Computed values

Q: What does HSE06@PBE give for AlBN₂ [C2/m]?
A: The computed smallest direct gap is 4.427 eV.

Q: What does HSE06 give for Ti₃Hf₃CN₂ [P31m]?
A: The density of states within about 0.2 eV of the Fermi level is 0.679 states/eV per atom.

Task: estimate the PBEsol result for ordered Sr₀.₅Ca₀.₅CuO₂ [I4/mmm].
Answer: volume 12.3 Å³/atom

Q: What does PBEsol give for TiNi2 [Fd-3m]?
A: The formation energy is -0.38 eV/atom.